When a stack of nitrided SiO2 on Si(110) (interface 1) is calculated with TASK (remark: one small model of the interface; the same calculation in HSE06 missed its lab check), the valence band offset (VBM of Si less that of amorphous SiO2) is 3.28 eV and the conduction band offset (CBM of amorphous SiO2 less that of Si) is 4.22 eV. When the BN/In₂Te₃ heterobilayer with polar α-In₂Se₃-type In₂Te₃ (√3×√3 on 1×1 cells, rotated by 30°, the polar layer strained to fit, the polar layer's dipole away from BN, which lies on its sixfold side) is calculated with rev-vdW-DF2 (remark: not checked against measurements), the valence band offset (BN's edge minus the polar layer's) is -0.653 eV, the valence band edge of BN relative to the vacuum below the polar layer is -5.445 eV, the conduction band offset (BN's edge minus the polar layer's) is 3.403 eV and the conduction band edge of BN relative to the vacuum below the polar layer is -0.776 eV. We ran r²SCAN on an all-amorphous SiO₂/InGaZnO₄ layer stack (interface 1) (remark: one small model of the interface; the same calculation in HSE06 missed its lab check) and found that its valence band offset (VBM of amorphous InGaZnO4 less that of amorphous SiO2) is 0.40 eV and its conduction band offset (CBM of amorphous SiO2 less that of amorphous InGaZnO4) is 4.46 eV. When HfO₂ on Si(110) with a SiO₂ interlayer (interface 2, the first interface of SiO2 with HfO2) is calculated with r²SCAN (remark: one small model of the interface; the same calculation in HSE06 missed its lab check), the valence band offset (VBM of amorphous SiO2 less that of amorphous HfO2) is -0.75 eV and the conduction band offset (CBM of amorphous HfO2 less that of amorphous SiO2) is -1.16 eV. We ran HSE06 on r²SCAN+rVV10 geometries on monolayer BN on a polar monolayer of α-In2Se3-type Ga2Se3 (√7×√7 on √3×√3 cells, rotated by 11°, the polar layer strained to fit, the polar layer's dipole away from BN, which lies on its sixfold side) (remark: not checked against measurements) and found that its valence band offset (BN's edge minus the polar layer's) is -0.027 eV and its valence band edge of BN relative to the vacuum below the polar layer is -5.443 eV. When monolayer HfSe2 on a polar monolayer of CuInP2Se6 (√3×√3 on 1×1 cells, rotated by 30°, the polar layer strained to fit, the polar layer's dipole away from HfSe2, which lies on its side without the Cu) is calculated with optB86b-vdW (remark: not checked against measurements), the valence band offset (HfSe2's edge minus the polar layer's) is 0.287 eV, the valence band edge of HfSe2 relative to the vacuum below the polar layer is -5.273 eV, the conduction band offset (HfSe2's edge minus the polar layer's) is -0.170 eV and the conduction band edge of HfSe2 relative to the vacuum below the polar layer is -4.789 eV. When the MoSe₂/Ga₂Se₃ heterobilayer with polar α-In₂Se₃-type Ga₂Se₃ (2×2 on √3×√3 cells, rotated by 30°, the polar layer strained to fit, the polar layer's dipole towards MoSe2, which lies on its fourfold side) is calculated with rev-vdW-DF2 (remark: not checked against measurements), the valence band offset (MoSe2's edge minus the polar layer's) is -0.402 eV and the valence band edge of MoSe2 relative to the vacuum below the polar layer is -6.568 eV. We ran HSE06 on r²SCAN+rVV10 geometries on the WS₂/Al₂Se₃ heterobilayer with polar α-In₂Se₃-type Al₂Se₃ (2×2 on √3×√3 cells, rotated by 30°, the polar layer strained to fit, the polar layer's dipole towards WS2, which lies on its fourfold side) (remark: not checked against measurements) and found that its valence band offset (WS2's edge minus the polar layer's) is -1.125 eV, its valence band edge of WS2 relative to the vacuum below the polar layer is -8.021 eV, its conduction band offset (WS2's edge minus the polar layer's) is -1.097 eV and its conduction band edge of WS2 relative to the vacuum below the polar layer is -5.770 eV. We ran HSE06 on a stack of Hf0.5Zr0.5O2/SiO2 on Si(001) (interface 1, the upper (001) face of Si against SiO2) (remark: one small model of the interface; this method missed its lab check) and found that its valence band offset (VBM of Si less that of amorphous SiO2) is 3.97 eV and its conduction band offset (CBM of amorphous SiO2 less that of Si) is 2.38 eV. When a stack of Si3N4 on the polar faces of GaN (interface 2, the N face, (000-1), of GaN against Si3N4) is calculated with TASK (remark: one small model of the interface; the same calculation in HSE06 missed its lab check), the valence band offset (VBM of GaN less that of amorphous Si3N4) is -0.37 eV and the conduction band offset (CBM of amorphous Si3N4 less that of GaN) is 1.77 eV. We ran optB86b-vdW on a WS₂ monolayer on a polar single-layer CuGaP₂Se₆ substrate (2×2 on 1×1 cells, the polar layer strained to fit, the polar layer's dipole away from WS2, which lies on its side without the Cu) (remark: not checked against measurements) and found that its valence band offset (WS2's edge minus the polar layer's) is -0.055 eV, its valence band edge of WS2 relative to the vacuum below the polar layer is -5.548 eV, its conduction band offset (WS2's edge minus the polar layer's) is 0.944 eV and its conduction band edge of WS2 relative to the vacuum below the polar layer is -3.651 eV. We ran HISS on a stack of SiO2 on the polar faces of 4H-SiC (model 2) (interface 2, the C face, (000-1), of 4H-SiC against SiO2) (remark: one small model of the interface; the same calculation in HSE06 missed its lab check) and found that its valence band offset (VBM of 4H-SiC less that of amorphous SiO2) is 3.08 eV and its conduction band offset (CBM of amorphous SiO2 less that of 4H-SiC) is 1.79 eV. We ran TASK on a stack of amorphous SiO2 on monolayer MoS2 (interface 2) (remark: one small model of the interface; the same calculation in HSE06 missed its lab check) and found that its valence band offset (VBM of monolayer MoS2 less that of amorphous SiO2) is 2.40 eV and its conduction band offset (CBM of amorphous SiO2 less that of monolayer MoS2) is 4.34 eV. We ran HISS on a stack of pseudomorphic GaP on Si(001) (interface 1) (remark: the same calculation in HSE06 missed its lab check) and found that its valence band offset (VBM of Si less that of GaP) is 0.79 eV. We ran TASK on a stack of pseudomorphic AlAs on GaAs(001) (interface 2) (remark: the same calculation in HSE06 missed its lab check) and found that its valence band offset (VBM of GaAs less that of AlAs) is 0.61 eV. When an all-amorphous HfO₂/Al₂O₃ layer stack (interface 1) is calculated with HSE06 (remark: one small model of the interface; this method missed its lab check), the valence band offset (VBM of amorphous HfO2 less that of amorphous Al2O3) is 0.15 eV and the conduction band offset (CBM of amorphous Al2O3 less that of amorphous HfO2) is -0.27 eV. We ran HSE06 on a stack of Al2O3 on In-terminated InAs(001) (interface 1, the upper cation-terminated (001) face of InAs against Al2O3) (remark: one small model of the interface; this method missed its lab check) and found that its valence band offset (VBM of InAs less that of amorphous Al2O3) is 2.34 eV and its conduction band offset (CBM of amorphous Al2O3 less that of InAs) is 2.85 eV. When a stack of Al2O3/SiO2 on Si(001) (interface 2, the first interface of SiO2 with Al2O3) is calculated with HISS (remark: one small model of the interface; the same calculation in HSE06 missed its lab check), the valence band offset (VBM of amorphous SiO2 less that of amorphous Al2O3) is -0.50 eV and the conduction band offset (CBM of amorphous Al2O3 less that of amorphous SiO2) is -1.54 eV. When the HfSe₂/In₂S₃ heterobilayer with polar α-In₂Se₃-type In₂S₃ (1×1 on 1×1 cells, the polar layer strained to fit, the polar layer's dipole away from HfSe2, which lies on its sixfold side) is calculated with HSE06 on r²SCAN+rVV10 geometries (remark: not checked against measurements), the valence band offset (HfSe2's edge minus the polar layer's) is 1.430 eV, the valence band edge of HfSe2 relative to the vacuum below the polar layer is -4.412 eV, the conduction band offset (HfSe2's edge minus the polar layer's) is 0.495 eV and the conduction band edge of HfSe2 relative to the vacuum below the polar layer is -3.167 eV. When an all-amorphous Al₂O₃/In₃GaZn₂O₈ layer stack (interface 1) is calculated with r²SCAN (remark: one small model of the interface; the same calculation in HSE06 missed its lab check), the valence band offset (VBM of amorphous In3GaZn2O8 less that of amorphous Al2O3) is -0.16 eV and the conduction band offset (CBM of amorphous Al2O3 less that of amorphous In3GaZn2O8) is 3.35 eV. When the GaS/Ga₂S₃ heterobilayer with polar α-In₂Se₃-type Ga₂S₃ (1×1 on 1×1 cells, the polar layer strained to fit, the polar layer's dipole away from GaS, which lies on its sixfold side) is calculated with rev-vdW-DF2 with spin-orbit coupling (remark: not checked against measurements), the valence band offset (GaS's edge minus the polar layer's) is 0.560 eV and the valence band edge of GaS relative to the vacuum below the polar layer is -4.959 eV. When monolayer WSe2 on a polar monolayer of α-In2Se3-type Ga2Se3 (2×2 on √3×√3 cells, rotated by 30°, the polar layer strained to fit, the polar layer's dipole away from WSe2, which lies on its sixfold side) is calculated with HSE06 on r²SCAN+rVV10 geometries (remark: not checked against measurements), the valence band offset (WSe2's edge minus the polar layer's) is 1.156 eV, the valence band edge of WSe2 relative to the vacuum below the polar layer is -4.269 eV, the conduction band offset (WSe2's edge minus the polar layer's) is 1.335 eV and the conduction band edge of WSe2 relative to the vacuum below the polar layer is -2.232 eV. When a stack of Al2O3 on Al0.25Ga0.75N(0001) (interface 1, the Ga face, (0001), of Al0.25Ga0.75N against Al2O3) is calculated with TASK (remark: one small model of the interface; the same calculation in HSE06 missed its lab check), the valence band offset (VBM of Al0.25Ga0.75N less that of amorphous Al2O3) is 0.08 eV and the conduction band offset (CBM of amorphous Al2O3 less that of Al0.25Ga0.75N) is 2.36 eV. When a stack of amorphous HfO2 on monolayer WS2 (interface 2) is calculated with TASK (remark: one small model of the interface; the same calculation in HSE06 missed its lab check), the valence band offset (VBM of monolayer WS2 less that of amorphous HfO2) is 0.77 eV and the conduction band offset (CBM of amorphous HfO2 less that of monolayer WS2) is 2.76 eV.